initially clean TiN(100) in which N is replaced by 2 O, 1.4 per square nanometre, recoil ejection of TiO2 from the surface, TiO2 (bridging ligands included) given a 13.15 eV kick normal to and out of the surface, 4 Ti-N and 4 O-Ti bonds to the surface, Ti lying 1.65 Å below the top atom, 0.71 nm² lateral cell, 0 K, one MD run / r2SCAN molecular dynamics / magnetic moment summed over the atomic spheres of the TiO2 at 9.37 fs: 0.00 μ_B / magnetic moment summed over the atomic spheres of the TiO2 at 19.65 fs: 0.00 μ_B / magnetic moment summed over the atomic spheres of the TiO2 at 31.22 fs: 0.41 μ_B / magnetic moment summed over the atomic spheres of the TiO2 at 44.32 fs: 0.32 μ_B / magnetic moment summed over the atomic spheres of the TiO2 at 59.04 fs: 0.36 μ_B / magnetic moment summed over the atomic spheres of the TiO2 at 77.97 fs: 0.70 μ_B